Calculated properties

When the reaction CH3* + H* → CH4(g) (recombinative desorption) at two top atoms that face each other across a trough (Si-CH3 and Ge-H) on Si(110) with all other surface sites terminated by H (lateral cell size 1.25 nm²) is calculated with r²SCAN+rVV10 (remark: its k-points omit Γ, so the gap may be too wide), the highest occupied level of the slab (before the step, relative to vacuum) is -5.17 eV, the lowest unoccupied level of the slab (before the step, relative to vacuum) is -3.11 eV and the highest occupied level of the slab (after the step, with any gaseous product gone, relative to vacuum) is -5.07 eV.

When the reaction O-H* + Si(OMe)4 → O-Si(OMe)3* + MeOH (first ligand exchange) on SiO2(101) (α-cristobalite, 4.9 single silanols/nm²) (lateral cell size 1.63 nm²) is calculated with r²SCAN+rVV10, the highest occupied level of the slab (before the step, relative to vacuum) is -8.31 eV, the lowest unoccupied level of the slab (before the step, relative to vacuum) is -1.60 eV and the change in the cell's outward dipole (at the transition state, from the surface before the step) is 0.87 e Å.

We ran r²SCAN+rVV10 on the reaction N-H* + Sn(iPr)(NMe2)3 → N-Sn(iPr)(NMe2)2* + HNMe2 (first ligand exchange) on β-phase Si3N4(0001) at coverages of 6.0 NH2 nm⁻² and 6.0 NH nm⁻² (lateral cell size 1.50 nm²) and found that its highest occupied level of the slab (before the step, relative to vacuum) is -4.24 eV, its lowest unoccupied level of the slab (before the step, relative to vacuum) is -0.54 eV, its change in the cell's outward dipole (at the transition state, from the surface before the step) is -0.25 e Å and its Hirshfeld charge of the reacting H atom (at the transition state) is 0.06 e.

We ran r²SCAN+rVV10 on the etch step (*Ge)2(*GeH)Ge(OH) + H2O(g) + NH3(g) → (*Ge)2Ge(OH)2 + *GeH2 + NH3(g) (H2O breaking the Ge-Ge dimer bond, with NH3 as the proton's relay) on Ge(100)-(2×1), with one H on each dimer atom (1.28 nm² cell) (remark: its k-points omit Γ, so the gap may be too wide) and found that its highest occupied level of the slab (before the step, relative to vacuum) is -4.93 eV and its lowest unoccupied level of the slab (before the step, relative to vacuum) is -3.54 eV.

When the reaction SiH3(NiPr2) → SiH3* + NiPr2* (dissociative adsorption) on bare Si(100) surface, p(2×2) buckled-dimer reconstruction (lateral cell size 1.18 nm²) is calculated with r²SCAN+rVV10 (remark: its k-points omit Γ, so the gap may be too wide), the highest occupied level of the slab (before the step, relative to vacuum) is -5.35 eV and the lowest unoccupied level of the slab (before the step, relative to vacuum) is -4.90 eV.